crystal & symmetry & functional & remark & magnetization M [μB per atom] \\
\hline
hexagonal thallium lanthanum selenide (TlLaSe2) & P63/mmc & HSEsol & - & 0.0 \\
tetragonal cesium chromium hydride (Cs2CrH5) & P4/mmm & r²SCAN & - & 0.0 \\
ZrNiAl-type GdPdAl & - & r²SCAN & the magnetic order is undecided & 2.5 \\
rhombohedral Ba3Bi4Te6F6 & R-3m & r2SCAN+rVV10 & - & 0.0 \\